Calculated properties

At the r2SCAN level, the (10-1) surface of RbAgHfTe3 (space group P21/m) shows a surface energy σ of 0.2 J m-2.